amorphous Ga2O3, Ga atom (bonded to 4 O; 3.77 Å from the defect) at an O vacancy holding one H (charge -1; as H on metal; the missing O was bonded to 3 Ga; nearest metals Ga at 1.3 Å, Ga at 1.8 Å, Ga at 2.5 Å, Ga at 3.0 Å and Ga at 3.1 Å) by LAK on r2SCAN geometries (remark: such values missed their lab check; a learned potential made the glass; metals trap two of the electrons, and in HSE06 such forms are almost never as stable as charge +1) -> ⁷¹Ga quadrupole coupling C_Q (eQV_zz/h) 11.9 MHz
a-InGaZnO4 obtained at a quenching rate of 270 K ps⁻¹, Ga atom (bonded to 4 O at 1.84 to 1.92 Å), defect-free, quenched sample 5 by LAK on r2SCAN geometries (remark: such values missed their lab check; a learned potential made the glass) -> ⁷¹Ga quadrupole coupling C_Q (eQV_zz/h) 23.7 MHz
non-crystalline In–Ga–Zn oxide with [In]:[Ga]:[Zn] = 1:2:1, Ga atom (bonded to 4 O; 3.64 Å from the defect) at an O vacancy holding two H (charge 0; as two H on metals; the missing O was bonded to 1 Ga and 3 Zn; nearest metals Zn at 1.7 Å, Zn at 1.9 Å, Zn at 1.9 Å, Ga at 2.4 Å and In at 3.5 Å) by LAK on r2SCAN geometries (remark: such values missed their lab check; a learned potential made the glass; includes a lasting rearrangement of the glass) -> ⁷¹Ga quadrupole coupling C_Q (eQV_zz/h) 11.4 MHz
non-crystalline In–Ga–Zn oxide with [In]:[Ga]:[Zn] = 2:1:1, Ga atom (bonded to 4 O at 1.84 to 1.87 Å), defect-free, quenched sample 7 by r2SCAN meta-GGA (remark: such values missed their lab check; a learned potential made the glass) -> ⁷¹Ga quadrupole coupling C_Q (eQV_zz/h) 6.1 MHz, asymmetry parameter of the nuclear quadrupole interaction 0.56
non-crystalline In–Ga–Zn oxide with [In]:[Ga]:[Zn] = 1:3:2, Ga atom (bonded to 4 O; 3.56 Å from the defect) (the lower in coupling of 2 such) at an O vacancy holding one H (charge -1; as H on metal; the missing O was bonded to 3 Ga; nearest metals Ga at 1.6 Å, Ga at 1.8 Å, Ga at 2.1 Å, Ga at 3.4 Å and Ga at 3.6 Å) by r2SCAN meta-GGA (remark: such values missed their lab check; a learned potential made the glass; metals trap two of the electrons, and in HSE06 such forms are almost never as stable as charge +1) -> ⁷¹Ga quadrupole coupling C_Q (eQV_zz/h) 14.9 MHz, asymmetry parameter of the nuclear quadrupole interaction 0.83
amorphous indium-gallium oxide (1:1 In:Ga), Ga atom (bonded to 5 O; to 4 O without the defect; 2.54 Å from the defect) at interstitial H (charge -1; as a hydroxyl; nearest metals Ga at 2.5 Å, In at 2.6 Å, Ga at 2.8 Å, In at 3.2 Å and In at 3.3 Å) by HSE06 on r2SCAN geometries (remark: such values missed their lab check; a learned potential made the glass; metals trap two of the electrons, and in HSE06 such forms are almost never as stable as charge +1) -> ⁷¹Ga quadrupole coupling C_Q (eQV_zz/h) -22.9 MHz
non-crystalline In–Ga–Zn oxide with [In]:[Ga]:[Zn] = 2:2:1, Ga atom (bonded to 5 O; 3.49 Å from the defect) at interstitial H (charge -1; as H on metal; nearest metals In at 1.8 Å, In at 1.9 Å, Ga at 2.7 Å, Ga at 3.2 Å and In at 3.4 Å) by HSE06 on r2SCAN geometries (remark: such values missed their lab check; a learned potential made the glass; usually not the lowest form at this charge) -> ⁷¹Ga quadrupole coupling C_Q (eQV_zz/h) 17.9 MHz
non-crystalline In–Ga–Zn oxide with [In]:[Ga]:[Zn] = 3:1:2, Ga atom (neighbours O at 1.82, 1.85 and 1.88 Å; H at 1.59 Å; nearest metal Ga at 2.93 Å; 1.59 Å from the defect) at an O vacancy holding one H (charge +1; as H on metal; the missing O was bonded to 1 In, 1 Ga and 2 Zn; nearest metals Ga at 1.7 Å, In at 2.2 Å, Zn at 2.9 Å, Zn at 3.0 Å and Zn at 3.0 Å) by LAK on r2SCAN geometries (remark: such values missed their lab check; a learned potential made the glass; includes a lasting rearrangement of the glass) -> ⁷¹Ga quadrupole coupling C_Q (eQV_zz/h) 14.0 MHz, asymmetry parameter of the nuclear quadrupole interaction 0.39